DFT results

crystal; space group; method; heat of formation [eV atom⁻¹]
Sr₂CmTaO₆; Pc, #7; DFT-r2SCAN; -3.31